Simulation summary

Crystal  Symmetry  Case  Functional  Remark  Defect formation enthalpy ΔHf [eV]
Cd2HgS3  P63mc, no. 186  V_Cd^0 center (site 2 of 2), 36-atom supercell, elemental reference states  PET-OMat-S (machine-learned potential)  -  3.61
YTlGeBr6  P312  neutral Br vacancy, 27-atom cell, from the pure elements  HSE  -  3.09
CaMgSn6  P4/mmm, no. 123  V_Sn^0 center (next to 2 Ca, 2 Mg and 8 Sn), 32-atom supercell, elemental reference states  PET-OMAD-S (machine-learned potential)  -  0.64
YScRuAg  P4mm, no. 99  B_i^0 center, 32-atom supercell, elemental reference states  r²SCAN+D3(BJ)-ATM  -  0.64
Nb3VRu4  P4/mmm, no. 123  v_Nb^0 center (12-fold site), 32-atom supercell, elemental reference states  TM  doubtful: it includes the strain energy of another functional's geometry  2.38
Fr2GeAs2  C2/c, no. 15  Ge_i^0 center, 30-atom supercell, elemental reference states  mBEEF  doubtful: it includes the strain energy of another functional's geometry  2.01
YAuSi  Pnma  neutral H interstitial, 24-atom cell, from the pure elements  BEEF-vdW  doubtful: it includes the strain energy of another functional's geometry  0.13
CaAu2Si2  I4/mmm, no. 139  V_Ca^0 center, 25-atom supercell, elemental reference states  rev-vdW-DF2  doubtful: it includes the strain energy of another functional's geometry  3.61
La3Rh2Pt7  C2/m, no. 12  Rh_i^0 center, 36-atom supercell, elemental reference states  PET-OMat-S (machine-learned potential)  -  1.99
RbAgSiF6  P312  neutral O interstitial, 27-atom cell, from the pure elements  r²SCAN  -  1.49
ordered ScTe0.25Se0.75  Pmmm, no. 47  V_Sc^0 center (site 3 of 3), 32-atom supercell, elemental reference states  HSE  doubtful: it includes the strain energy of another functional's geometry  -0.08
In4Al4As3Sb5  Cm  neutral In interstitial, 32-atom cell, from the pure elements  LDA  -  2.52
Pt2Ni3Sn4  P3m1, no. 156  V_Ni^0 center (next to 2 Pt and 6 Sn), 36-atom supercell, elemental reference states  HSE  doubtful: it includes the strain energy of another functional's geometry  1.07
LaN2  I4/mmm, no. 139  La_i^0 center, 24-atom supercell, La-rich conditions  LAK  doubtful: it includes the strain energy of another functional's geometry  6.18
WCo4NiSi9  R3m, no. 160  V_Co^0 center (site 1 of 4), 45-atom supercell, elemental reference states  optB88-vdW  doubtful: it includes the strain energy of another functional's geometry  2.13
Pd2Te2SeS  P21, no. 4  V_Pd^0 center (site 1 of 2), 24-atom supercell, elemental reference states  rev-vdW-DF2  doubtful: it includes the strain energy of another functional's geometry  1.01
In2Al2NAs3  Amm2, no. 38  As_N^0 center, 32-atom supercell, elemental reference states  GGA-PBEsol  -  -0.54
FeNi7  P4/mmm, no. 123  V_Ni^0 center (site 1 of 3), 32-atom supercell, Ni-rich conditions  r²SCAN  -  1.68
SrMgIrGe2  I-4m2  neutral Ir vacancy, 25-atom cell, from the pure elements  optB88-vdW  doubtful: it includes the strain energy of another functional's geometry  1.06
ordered Sn0.5Ge0.5Te  C2, no. 5  V_Ge^0 center (site 2 of 3), 36-atom supercell, elemental reference states  vdW-DF-C09  doubtful: it includes the strain energy of another functional's geometry  0.80
PtCu8  I4/mmm, no. 139  V_Cu^0 center (next to 11 Cu and 1 Pt), 27-atom supercell, Cu-rich conditions  GGA-PBEsol  -  1.36
MgAg2Cu  I-4m2, no. 119  Ag_Mg^0 center, 36-atom supercell, elemental reference states  HSE  doubtful: it includes the strain energy of another functional's geometry  0.65
ScCu6O8  Fm-3m, no. 225  V_Cu^0 center, 30-atom supercell, elemental reference states  GGA-PBEsol  -  1.87
Ti3Ta2Ge3  P63/mcm, no. 193  Ti_Ge^0 center, 32-atom supercell, elemental reference states  TM  doubtful: it includes the strain energy of another functional's geometry  2.53
SrCr2As2  I4/mmm  neutral As vacancy, 25-atom cell, from the pure elements  PET-OMat-S (machine-learned potential)  not the ground state  2.98
HfTaSe3Te  P3m1, no. 156  Ta_Hf^0 center, 24-atom supercell, elemental reference states  LDA  doubtful: it includes the strain energy of another functional's geometry  2.05
SrPtNiGa2  P4/nmm  neutral Ni vacancy, 30-atom cell, from the pure elements  r²SCAN+rVV10  -  0.50
Pt3Cu7  P-1  neutral Cu vacancy (site 4 of 4), 30-atom cell, Pt-rich  HSE  doubtful: it includes the strain energy of another functional's geometry  1.18
EuCd11  I41/amd, no. 141  Cd_i^0 center, 24-atom supercell, Cd-rich conditions  r²SCAN  doubtful: it includes the strain energy of another functional's geometry  2.04
CrRu2Co  P4/mmm  neutral Ru-on-Co antisite, 32-atom cell, from the pure elements  r²SCAN+rVV10  doubtful  0.02
In6AlP6As  R3m  neutral Li interstitial, 42-atom cell, from the pure elements  rev-vdW-DF2  doubtful: it includes the strain energy of another functional's geometry  0.06
BaCaRh2Ge2  P4mm, no. 99  Ge_Rh^0 center, 24-atom supercell, elemental reference states  GGA-PBEsol  -  1.77